Computed values

| Crystal | Space group | Functional | Result |
|---|---|---|---|
| C2STi4Zn | P-6m2, hexagonal | SevenNet-0 (machine-learned potential) | second-order elastic constant C44 64.39 GPa; ν_H 0.273; speed of sound (longitudinal, polycrystalline) 6.637 km/s; v_t (polycrystal) 3.709 km/s; θ_D^el 519.1 K |
| CaNPdSi | P4/nmm, tetragonal | PET-OMAD-S (machine-learned potential) | second-order elastic constant C44 59.22 GPa; ν_H 0.294; speed of sound (longitudinal, polycrystalline) 6.121 km/s; v_t (polycrystal) 3.308 km/s; θ_D^el 440.5 K |
| Ga3GeIr4 | P4/mmm, tetragonal | PET-OMat-S (machine-learned potential) | second-order elastic constant C44 46.86 GPa; ν_H 0.371; speed of sound (longitudinal, polycrystalline) 4.334 km/s; v_t (polycrystal) 1.960 km/s; θ_D^el 270.0 K |
| LaRh2Zn4 | I4/mmm, tetragonal | MACE-MPA-0 (machine-learned potential) | second-order elastic constant C44 26.48 GPa; ν_H 0.347; speed of sound (longitudinal, polycrystalline) 4.242 km/s; v_t (polycrystal) 2.051 km/s; θ_D^el 266.9 K |
| BaCaOSe | P63mc, hexagonal | SevenNet-0 (machine-learned potential) | second-order elastic constant C44 19.97 GPa; ν_H 0.331; speed of sound (longitudinal, polycrystalline) 4.085 km/s; v_t (polycrystal) 2.055 km/s; θ_D^el 225.3 K |
| ScHfSnN | P63mc | MACE-MPA-0 (machine-learned potential) | second-order elastic constant C44 81.78 GPa; ν_H 0.267; speed of sound (longitudinal, polycrystalline) 5.105 km/s; v_t (polycrystal) 2.880 km/s; θ_D^el 371.4 K |
| CdMg2Se5Zn2 | R3m, rhombohedral | PET-OMat-S (machine-learned potential) | second-order elastic constant C44 15.97 GPa; ν_H 0.325; speed of sound (longitudinal, polycrystalline) 4.092 km/s; v_t (polycrystal) 2.085 km/s; θ_D^el 234.3 K |
| Au4Ni3Pt | R-3m, rhombohedral | MACE-MPA-0 (machine-learned potential) | second-order elastic constant C44 49.97 GPa; maximum phonon frequency at Γ (simulation cell) 202.1 cm^-1; energy of mixing ΔE_mix (reference states: PtAu and NiAu, both in space group R-3m) -5.266 meV atom⁻¹; ν_H 0.367; speed of sound (longitudinal, polycrystalline) 3.784 km/s; v_t (polycrystal) 1.733 km/s |